Compound, Case, Theory, Remark, Result
α-cristobalite SiO2(101) with 4.9 single silanols per nm², "reaction In-O-H* + InMe3 → In-O-InMe2* + CH4 (next cycle's ligand exchange; following O-H* + InMe3 → O-InMe2* + CH4 and then O-InMe2* + H2O → O-InMe(OH)* + CH4 and then O-InMe(OH)* + H2O → O-In(OH)2* + CH4; the grafted In is bonded to one O and one OH of the surface), 1.63 nm² cell", transition-state theory on r2SCAN+rVV10, this method missed its lab check on barriers; the reference surface relaxed to a lower form; the starting fragment isn't quite the equation's, log10 of the barrier-crossing rate in s⁻¹ per vacant site from the gas phase at 100 °C and 1 Torr 1.3; log10 of the barrier-crossing rate in s⁻¹ per vacant site from the gas phase at 200 °C and 1 Torr 0.9; log10 of the barrier-crossing rate in s⁻¹ per vacant site from the gas phase at 300 °C and 1 Torr 0.6; log10 of the barrier-crossing rate in s⁻¹ per vacant site from the gas phase at 400 °C and 1 Torr 0.4; decadic logarithm of the unimolecular rate constant (s⁻¹) for reaction of the adsorbed complex at 100 °C 3.8; decadic logarithm of the unimolecular rate constant (s⁻¹) for reaction of the adsorbed complex at 200 °C 5.5
Ge(110):H (1 H per top Ge), "etch step (*Ge)(*GeH)2Ge(NH2) + H2O(g) → (*Ge)(*GeH)Ge(NH2)(OH) + *GeH2 (H2O breaking the Ge-Ge chain bond), 1.36 nm² cell", transition-state theory on RPBE//r2SCAN+rVV10, r2SCAN+rVV10 missed its lab check on barriers, log₁₀ of the barrier-crossing rate (s⁻¹ per free site) from the gas phase at 25 °C and 1 Torr -39.4; log₁₀ of the barrier-crossing rate (s⁻¹ per free site) from the gas phase at 250 °C and 1 Torr -21.8; log₁₀ of the barrier-crossing rate (s⁻¹ per free site) from the gas phase at 600 °C and 1 Torr -12.4